Computed values

Task: estimate the rev-vdW-DF2 result for Ca4Zn2N2BiSb (Pm) (remark: doubtful: it includes the strain energy of another functional's geometry).
Answer: energy of mixing from Ca2ZnNBi and Ca2ZnNSb in the P21/m structure 1.359 meV/atom